Computed values

compound	space group	system	functional	remark	result
organosilica glass (SiCOH) with Si:CH3 = 3:2 (model composition Si$_{27}$C$_{18}$O$_{45}$H$_{54}$)	-	one CO2 molecule, at rest in the lowest-energy site of one cell, centered 2.54 Å from the nearest atom of the pristine glass, shortest contact O–H 2.63 Å	r2SCAN+rVV10	the glass is a bond-switching model	net Bader charge on the molecule -0.02 e; length of the molecule's longest bond 1.170 Å; maximum displacement d$_{max}$ of any glass atom 0.29 Å; strain energy E$_{strain}$ of the host glass 0.02 eV
AlN (10-10) face with all top aluminum sites singly occupied by NH$_{2}$ and all top nitrogen sites singly occupied by hydrogen	-	C atom (in C6H18HfN3; bonded to 3 H and N; one of 6 alike) of the adsorbed product of the step N-H* + Hf(NMe2)4 → N-Hf(NMe2)3* + HNMe2, adsorbed at a surface density of 1.08 × 10¹⁴ per cm²	HSE06 ΔSCF on r2SCAN+rVV10 geometries	not checked against measurements; the product may have lower forms	C 1s core-level shift with respect to C bound to 3 H and N in gas-phase Hf(NMe2)4 -1.55 eV
reaction TiCl$_{4}$* + H* → TiCl$_{3}$* + HCl* on Al-terminated γ-TiAl(110)	-	-	harmonic transition-state theory on optB88-vdW//rev-vdW-DF2	the same calculation in rev-vdW-DF2 missed its lab check on barriers	200 °C forward rate constant per site at unit coverages, log10(k/s⁻¹) -9.8; 300 °C forward rate constant per site at unit coverages, log10(k/s⁻¹) -5.5; 400 °C forward rate constant per site at unit coverages, log10(k/s⁻¹) -2.6; log10(k$_{rev}$/s⁻¹) at 300 °C, per site at unit coverages 11.0
α-cristobalite SiO2(101) with 4.9 single silanols per nm²	-	band of the C-H stretch of CH bonded to two C and Hf (5 modes per cell) at the reacting site before the step O-Hf(C5H5)(NMe2)2* → O-HfH(C5H5)(NMe2)* + MeN=CH2 (earlier: HfCp(NMe2)3 binds at O-H and loses NMe2 as HNMe2), 1.6 nm² cell	DFT (PBEsol)	not checked against measurements	absolute IR intensity A per cell (E-field perpendicular to the surface) 9.0 km/mol
a-InGaZnO (In:Ga:Zn = 1:3:2)	-	Zn atom (with a share of the trapped electrons; neighbours O at 1.92, 2.04 and 2.10 Å; nearest metal In at 2.52 Å; 4.68 Å from the defect) at an O vacancy holding one H (charge -1; as H on metal; the missing O was bonded to 1 In, 1 Ga and 2 Zn; nearest metals Ga at 1.5 Å, Zn at 1.9 Å, Zn at 2.6 Å, In at 2.7 Å and Ga at 3.6 Å)	HSE06 on r2SCAN geometries	such values missed their lab check; a learned potential made the glass; it may ionize in a larger cell; metals trap two of the electrons, and in HSE06 such forms are almost never as stable as charge +1	⁶⁷Zn quadrupole coupling constant (C_Q) -22.8 MHz; quadrupolar asymmetry 0.75
polar orthorhombic Hf$_{0.5}$Zr$_{0.5}$O$_{2}$ (space group 29) with cation-site Sr at 3.12% and compensating O vacancies on 1.56% of the O sublattice	-	(001) film, +1% biaxial strain, one Zr$_{16}$Hf$_{15}$SrO$_{63}$ SQS	DFT (PBEsol)	not checked against measurements	computed E$_{gap}$ (counting any defect levels) 3.55 eV
NiSi (MnP-type), (101) twin boundary, P on Si site	-	on a Si site at a distance of 0.3 Å from the grain boundary plane, 1 solute atom per 1.01 nm² of boundary	DFT (r2SCAN)	not checked against measurements	solute binding energy relative to a substitutional site in bulk NiSi, negative if bound -0.17 eV
product adduct in the gas-phase ligand-exchange reaction of Sn(CH$_{3}$)$_{4}$ with AlH$_{3}$ to give SnH(CH$_{3}$)$_{3}$ and AlH$_{2}$(CH$_{3}$)	-	calculated as a singlet	PBE0-D3(BJ)//ωB97X-D3(BJ)	not checked against measurements	enthalpy relative to the separated reactants at 298 K -65.9 kJ/mol
sphalerite-type GaN with Gd occupying 25% of the cation sublattice	-	fully relaxed, single Ga$_{36}$Gd$_{12}$N$_{48}$ SQS	DFT (r2SCAN)	not checked against measurements	energy above the wurtzite phase 74.2 meV per formula unit
ruthenium	P6$_{3}$/mmc	unsupported (11-20) film with a thickness of 1.76 nm, made, 13-layer slab at 300 K, current in the [0001] direction	PBEsol + non-self-consistent spin-orbit coupling on rescaled r2SCAN geometries	not checked against measurements; functionals differ widely on its moments	ballistic conductance per unit width 23.2 G₀/nm; Sharvin conductance per unit area 1.02 ×10¹⁵ S/m²; ballistic conductance per area normalized to the bulk value 0.617; conductivity relative to bulk at the same constant relaxation time 0.332
gas-phase electron-impact ion-pair formation InOI + e⁻ → InO⁺ (weakly bound complex) + I⁻ + e⁻	-	-	B2GP-PLYP-D3(BJ)//ωB97X-D3(BJ)	not checked against measurements	minimum energy thermochemically required for the reaction at 0 K 8.28 eV
symmetric [1-100] tilt GB on the (11-22) plane in hcp Zr	-	-	DFT (r2SCAN)	not checked against measurements	perfect-crystal cleavage energy for the planes of the boundary 3.72 J/m2